C₁₁H₁₃F₃O₇ in P2₁
functional: r2SCAN+rVV10
electron density of states mass: 3.1 m_e
effective density of conduction states at 300 K: 1.4e+20 per cm³
distance to the next conduction band: 0.00 eV
hole mass: 17 m_e
hole density of states mass: 11 m_e
effective density of valence states at 300 K: 9.3e+20 per cm³